First-principles data

a (11-20)-oriented rhombohedral CaSc2TiO6 surface in R3 (outermost layer 2 O, subsurface O, from the bulk band edges) was studied in r2SCAN, where its EA equals 2.53 eV. Within HSE06, Ca_{i} migration in gallium antimonide (charge state +2) is found to have a ΔE_m for 3D migration of 1.50 eV. Within r2SCAN, a (001)-oriented tetragonal Y3RuPd2 surface in P4/mmm (outermost layer Y, subsurface Ru and, on the other side, outermost layer Pd, subsurface Y) is found to have a mean specific surface energy of 1.38 J/m² and an average isotropic surface stress (positive = tensile) of 0.4 N/m. The (100) surface of Ta2VO6 in P42/mnm (ending in 2 O over O) was studied in r2SCAN+U, where its filled surface-state level above E_v equals 0.21 eV and its mean of the two principal surface stresses (tension positive) equals -0.2 N/m.